## Au1 K2 P1 (space group Cmcm, #63), phosphorus vacancy, in the growth that favours it most
r2SCAN+rVV10 with HSE06 band edges results
formation energy with Fermi level in mid gap: 0.74 eV

## Mg2VN3 (space group Cmc21), interstitial Mg, in the growth that favours it most
r2SCAN with HSE06 band edges results
remark: further charges may be stable
formation energy with Fermi level in mid gap: 1.17 eV